CoMn$_2$Pd$_9$ (space group P4/mmm, tetragonal)
functional: r2SCAN
remark: metallic, and in good metals electrons carry most of the heat
bulk/shear modulus ratio: 2.84
longitudinal acoustic velocity: 4.80 km s⁻¹
sound velocity v$_T$ (shear mode): 2.35 km s⁻¹
average speed of sound: 2.64 km s⁻¹
Debye characteristic temperature: 321 K
minimum phonon thermal conductivity: 0.88 W/mK

Bi$_2$OS$_2$ (space group P4/nmm, tetragonal)
functional: r2SCAN+rVV10
bulk/shear modulus ratio: 2.28
longitudinal acoustic velocity: 3.86 km s⁻¹
sound velocity v$_T$ (shear mode): 2.03 km s⁻¹
average speed of sound: 2.27 km s⁻¹
Debye characteristic temperature: 242 K
minimum phonon thermal conductivity: 0.57 W/mK

AgMgO$_8$S$_2$ (space group P2$_1$/c, monoclinic)
functional: r2SCAN
bulk/shear modulus ratio: 1.75
longitudinal acoustic velocity: 5.52 km s⁻¹
sound velocity v$_T$ (shear mode): 3.14 km s⁻¹
average speed of sound: 3.49 km s⁻¹
Debye characteristic temperature: 448 K
minimum phonon thermal conductivity: 1.2 W/mK

C$_2$HfTi$_2$ (space group R$\bar{3}$m, rhombohedral)
functional: r2SCAN
remark: metallic, and in good metals electrons carry most of the heat
bulk/shear modulus ratio: 3.24
longitudinal acoustic velocity: 5.52 km s⁻¹
sound velocity v$_T$ (shear mode): 2.58 km s⁻¹
average speed of sound: 2.90 km s⁻¹
Debye characteristic temperature: 366 K
minimum phonon thermal conductivity: 1.1 W/mK

GeIrMn$_3$ (space group P2$_1$3, cubic)
functional: r2SCAN
remark: metallic, and in good metals electrons carry most of the heat
bulk/shear modulus ratio: 2.09
longitudinal acoustic velocity: 4.78 km s⁻¹
sound velocity v$_T$ (shear mode): 2.58 km s⁻¹
average speed of sound: 2.88 km s⁻¹
Debye characteristic temperature: 351 K
minimum phonon thermal conductivity: 0.93 W/mK

Zr6PtBi (space group Pm-3)
functional: r2SCAN
remark: metallic, and in good metals electrons carry most of the heat
bulk/shear modulus ratio: 2.08
longitudinal acoustic velocity: 4.60 km s⁻¹
sound velocity v$_T$ (shear mode): 2.49 km s⁻¹
average speed of sound: 2.78 km s⁻¹
Debye characteristic temperature: 298 K
minimum phonon thermal conductivity: 0.69 W/mK

CuHf$_3$Pd$_2$Zn$_3$ (space group P$\bar{6}$2m, hexagonal)
functional: r2SCAN
remark: metallic, and in good metals electrons carry most of the heat
bulk/shear modulus ratio: 2.93
longitudinal acoustic velocity: 4.32 km s⁻¹
sound velocity v$_T$ (shear mode): 2.09 km s⁻¹
average speed of sound: 2.35 km s⁻¹
Debye characteristic temperature: 275 K
minimum phonon thermal conductivity: 0.73 W/mK

HfRh$_2$Sn (space group I4/mmm, tetragonal)
functional: r2SCAN
remark: metallic, and in good metals electrons carry most of the heat
bulk/shear modulus ratio: 2.69
longitudinal acoustic velocity: 4.85 km s⁻¹
sound velocity v$_T$ (shear mode): 2.42 km s⁻¹
average speed of sound: 2.71 km s⁻¹
Debye characteristic temperature: 316 K
minimum phonon thermal conductivity: 0.83 W/mK

GdNi$_2$Si$_2$ (space group I4/mmm, tetragonal)
functional: r2SCAN
remark: metallic, and in good metals electrons carry most of the heat
bulk/shear modulus ratio: 1.89
longitudinal acoustic velocity: 5.75 km s⁻¹
sound velocity v$_T$ (shear mode): 3.20 km s⁻¹
average speed of sound: 3.56 km s⁻¹
Debye characteristic temperature: 430 K
minimum phonon thermal conductivity: 1.1 W/mK

Ba4OF6 (space group P63mc)
functional: r2SCAN
bulk/shear modulus ratio: 5.17
longitudinal acoustic velocity: 3.32 km s⁻¹
sound velocity v$_T$ (shear mode): 1.30 km s⁻¹
average speed of sound: 1.48 km s⁻¹
Debye characteristic temperature: 162 K
minimum phonon thermal conductivity: 0.45 W/mK

MnP$_2$V (space group Pmc2$_1$, orthorhombic)
functional: r2SCAN
remark: metallic, and in good metals electrons carry most of the heat
bulk/shear modulus ratio: 0.84
longitudinal acoustic velocity: 6.15 km s⁻¹
sound velocity v$_T$ (shear mode): 4.17 km s⁻¹
average speed of sound: 4.55 km s⁻¹
Debye characteristic temperature: 564 K
minimum phonon thermal conductivity: 1.4 W/mK

In8As7P (space group F-43m)
functional: r2SCAN+rVV10
bulk/shear modulus ratio: 2.10
longitudinal acoustic velocity: 4.27 km s⁻¹
sound velocity v$_T$ (shear mode): 2.30 km s⁻¹
average speed of sound: 2.57 km s⁻¹
Debye characteristic temperature: 253 K
minimum phonon thermal conductivity: 0.54 W/mK

Ca$_5$Ir$_{19}$P$_{12}$ (space group P$\bar{6}$2m, hexagonal)
functional: r2SCAN
remark: metallic, and in good metals electrons carry most of the heat
bulk/shear modulus ratio: 2.81
longitudinal acoustic velocity: 5.00 km s⁻¹
sound velocity v$_T$ (shear mode): 2.45 km s⁻¹
average speed of sound: 2.76 km s⁻¹
Debye characteristic temperature: 332 K
minimum phonon thermal conductivity: 0.90 W/mK

Ca3In2Ge3O12 (space group Ia-3d)
functional: r2SCAN
bulk/shear modulus ratio: 2.09
longitudinal acoustic velocity: 6.50 km s⁻¹
sound velocity v$_T$ (shear mode): 3.51 km s⁻¹
average speed of sound: 3.92 km s⁻¹
Debye characteristic temperature: 503 K
minimum phonon thermal conductivity: 1.4 W/mK

Ag$_2$CsI$_3$ (space group Pnma, orthorhombic)
functional: r2SCAN+rVV10
bulk/shear modulus ratio: 2.38
longitudinal acoustic velocity: 2.06 km s⁻¹
sound velocity v$_T$ (shear mode): 1.07 km s⁻¹
average speed of sound: 1.20 km s⁻¹
Debye characteristic temperature: 106 K
minimum phonon thermal conductivity: 0.21 W/mK

CaMg$_{15}$ (space group P$\bar{6}$m2, hexagonal)
functional: r2SCAN
remark: metallic, and in good metals electrons carry most of the heat
bulk/shear modulus ratio: 1.98
longitudinal acoustic velocity: 5.91 km s⁻¹
sound velocity v$_T$ (shear mode): 3.25 km s⁻¹
average speed of sound: 3.62 km s⁻¹
Debye characteristic temperature: 376 K
minimum phonon thermal conductivity: 0.84 W/mK

Cs3As2Cl9 (space group P-3m1)
functional: r2SCAN+rVV10
bulk/shear modulus ratio: 1.64
longitudinal acoustic velocity: 3.00 km s⁻¹
sound velocity v$_T$ (shear mode): 1.74 km s⁻¹
average speed of sound: 1.93 km s⁻¹
Debye characteristic temperature: 186 K
minimum phonon thermal conductivity: 0.38 W/mK

Li$_2$MnO$_7$P$_2$ (space group P2$_1$/c, monoclinic)
functional: r2SCAN+U
bulk/shear modulus ratio: 1.92
longitudinal acoustic velocity: 6.54 km s⁻¹
sound velocity v$_T$ (shear mode): 3.63 km s⁻¹
average speed of sound: 4.04 km s⁻¹
Debye characteristic temperature: 539 K
minimum phonon thermal conductivity: 1.5 W/mK

Pb$_2$Pt (space group I4/mcm, tetragonal)
functional: r2SCAN
remark: metallic, and in good metals electrons carry most of the heat
bulk/shear modulus ratio: 5.24
longitudinal acoustic velocity: 2.71 km s⁻¹
sound velocity v$_T$ (shear mode): 1.06 km s⁻¹
average speed of sound: 1.20 km s⁻¹
Debye characteristic temperature: 124 K
minimum phonon thermal conductivity: 0.32 W/mK

Pd8Bi (space group I4/mmm)
functional: r2SCAN
remark: metallic, and in good metals electrons carry most of the heat
bulk/shear modulus ratio: 4.97
longitudinal acoustic velocity: 4.13 km s⁻¹
sound velocity v$_T$ (shear mode): 1.65 km s⁻¹
average speed of sound: 1.86 km s⁻¹
Debye characteristic temperature: 221 K
minimum phonon thermal conductivity: 0.65 W/mK

CuMg$_6$Pt$_5$ (space group P2/m, monoclinic)
functional: r2SCAN
remark: metallic, and in good metals electrons carry most of the heat
bulk/shear modulus ratio: 2.17
longitudinal acoustic velocity: 4.34 km s⁻¹
sound velocity v$_T$ (shear mode): 2.32 km s⁻¹
average speed of sound: 2.59 km s⁻¹
Debye characteristic temperature: 310 K
minimum phonon thermal conductivity: 0.81 W/mK

ScPS$_4$ (scandium thiophosphate) (space group P$\bar{1}$, triclinic)
functional: r2SCAN+rVV10
bulk/shear modulus ratio: 1.62
longitudinal acoustic velocity: 4.12 km s⁻¹
sound velocity v$_T$ (shear mode): 2.40 km s⁻¹
average speed of sound: 2.66 km s⁻¹
Debye characteristic temperature: 283 K
minimum phonon thermal conductivity: 0.63 W/mK

F$_6$FeNb (space group P$\bar{1}$, triclinic)
functional: r2SCAN+U
bulk/shear modulus ratio: 0.92
longitudinal acoustic velocity: 3.15 km s⁻¹
sound velocity v$_T$ (shear mode): 2.10 km s⁻¹
average speed of sound: 2.29 km s⁻¹
Debye characteristic temperature: 282 K
minimum phonon thermal conductivity: 0.69 W/mK

Ca4ZnAl3 (space group Pmm2)
functional: r2SCAN
remark: metallic, and in good metals electrons carry most of the heat
bulk/shear modulus ratio: 1.51
longitudinal acoustic velocity: 5.09 km s⁻¹
sound velocity v$_T$ (shear mode): 3.02 km s⁻¹
average speed of sound: 3.34 km s⁻¹
Debye characteristic temperature: 332 K
minimum phonon thermal conductivity: 0.69 W/mK